Calculated properties

Compound & Space group & System & Functional & Result \\
\hline
Hf3TiS8 & P2 & Lu substituting for Hf (site 2 of 3), 1 in 6 & DFT (r2SCAN) & a-axis length 5.715 angstrom; b lattice parameter 7.176 angstrom; length of lattice vector c 6.334 angstrom; average nearest-neighbor distance at the 6-coordinate dopant site 2.641 angstrom; change in cell volume per atom 1.560 % \\
Pt2Si & No. 139 & Li substitutional on Pt, substituted fraction x = 1/32 & vdW-DF3-opt1 & density of states within about 0.4 eV of the Fermi energy 0.307 states/eV per atom \\